Computed values

Within r2SCAN+rVV10, the reaction Ru(tmm)(CO)3 → C7H5O3Ru* + H* (by C-H scission; Ru(tmm)(CO)3 = tricarbonyl(trimethylenemethane)ruthenium) at a full inhibitor layer of pivalic acid (bound by tBuCOOH → C5H9O2* + ½ H2; 3.8 per nm²), less one molecule per cell, on pristine Ru(0001) (1.57 nm² supercell) (remark: the inhibitors move aside, over an unknown barrier) is found to have a Bader atomic charge of the Ru atom taking part in the reaction, at the transition state of 0.11 e, a Bader atomic charge of the C atom taking part in the reaction, at the transition state of -0.36 e and a Bader atomic charge of the H atom taking part in the reaction, at the transition state of -0.03 e.
An O atom (neighbours Ga at 1.84 Å (which has 4 O), Zn at 1.87 Å (4 O), Zn at 1.94 Å (5 O); 2.57 Å from the defect) at interstitial H (charge 0; as H on metal; nearest metals Zn at 2.0 Å, Ga at 2.5 Å, Zn at 2.6 Å, Ga at 2.8 Å and Ga at 3.2 Å) in glassy InGaZnO4 was studied in HSE06 on r2SCAN geometries (remark: a learned potential made the glass; the structure isn't a minimum in HSE06; this form is never the stable one in HSE06), where its spin-up minus spin-down s-electron count in the atomic PAW sphere equals 0.002 electrons and its p spin population ρp inside the atom's PAW sphere equals 0.042 electrons.
Within DD-r2SCAN, N incorporated on the O sublattice neighboring H in an interstitial position in baddeleyite-type hafnium dioxide (O site with Hf coordination number 3 and average bond distance 2.08 Å, supercell moment 1 μB for charge +1, 0 μB for charge 0) (remark: one charge is never the lowest (negative U); such values missed their lab check) is found to have an emission FWHM at 0 K for electron capture in charge state +1 of 0.58 eV.
the transition state of the gas-phase reaction Si(CH3)3(OCH3) + SiH(OSiH3)3 → SiH(CH3)3 + Si(OCH3)(OSiH3)3 (singlet path; second reactant: a molecular model of a hydride; surface modeled: silica) was studied in ωB97X-D3(BJ), where its r(Si–O) for the bond being broken equals 1.97 Å, its Si-O Mayer bond order (breaking bond) equals 0.48, its r(Si–H) for the bond being broken equals 1.69 Å, its Si-H Mayer bond order (breaking bond) equals 0.37, its forming Si–H bond length equals 1.66 Å and its Mayer bond order of the incipient Si···H bond equals 0.53.
Within RPBE on rescaled rev-vdW-DF2 geometries, F_Al in IrAl(110) (Al/Ir-terminated, site depth 4.4 Å) (remark: the same calculation in rev-vdW-DF2 missed its lab check on pure metals) is found to have an E_sub (F from HF(g) − ½H2(g), Al to Al(s)) of 6.09 eV.
Within r2SCAN, Y,Nb-codoped polar orthorhombic HfO2 (Pca2₁) with 6.25% Y and 6.25% Nb on the cation sites (σ = 0, single SQS configuration, Hf28Y2Nb2O64) (remark: not checked against measurements) is found to have an average ion-clamped dielectric constant ε∞ of 4.79.
Within r2SCAN+rVV10, the reaction Mo(NtBu)2(NMe2)2 → Mo(NtBu)(NMe2)2* + NtBu* (Mo(NtBu)2(NMe2)2 = bis(tert-butylimido)bis(dimethylamido)molybdenum) on bare C54-TiSi2(001) slab (1.57 nm² supercell) (remark: this method missed its lab check on barriers; a lower path may exist; other bonds change too; the slab has a lower form) is found to have a TS energy relative to separated reactants of -3.44 eV.
One impact of a neutral 48 eV Ar atom on (0001) graphite surface (incident along the normal, aimed at a point 0.1 Å from the middle of the widest gap between the top atoms, on a line that passes 1.32 Å from C at the top and 1.36 Å from C at the top, slab at 0 K, at the moment of the greatest force on the projectile) was studied in r2SCAN molecular dynamics (remark: one trajectory, not a mean), where its projectile force F_proj equals 36.1 eV/Å, its projectile–nearest C distance equals 1.77 Å, its vertical distance of the projectile below the host's top atom (negative above it) equals -0.98 Å and its kinetic energy (KE) of the impinging particle equals 22.17 eV.